Simulation summary

With HSE12+SOC, we obtain for tetragonal La2YCd (No. 123) an average volume per atom of 32.4 A^3/atom. With DFT-LDA, we obtain for Sn2PtS3Se3 (P3m1) (-2.4% uniaxial strain along [0001]) (remark: doubtful: it relaxed to a cell whose proportions differ from the given one's by over 8%) an average volume per atom of 21.1 A^3/atom. Calculations on tetragonal Na2Mg2SbAs (No. 99) (periodic 1/1 multilayer) with GGA-PBEsol yield an average volume per atom of 24.9 A^3/atom. Calculations on monoclinic In3AlN4 (No. 6) with CHGNet 0.3.0 (machine-learned potential) yield an average volume per atom of 14.5 A^3/atom. Calculations on B8 BaO with PET-OMat-S (machine-learned potential) yield an average volume per atom of 21.4 A^3/atom. Calculations on hexagonal ZrAuAl (No. 187) with MACE-MPA-0 (machine-learned potential) yield an average volume per atom of 18.6 A^3/atom. Calculations on AgCu2AsS4 (I-42m) with HSE yield an average volume per atom of 19.8 A^3/atom. With EAM (force field), we obtain for Heusler TiCo2Al (Fm-3m) (+1.2% biaxial strain in the (001) plane) an average volume per atom of 13.8 A^3/atom.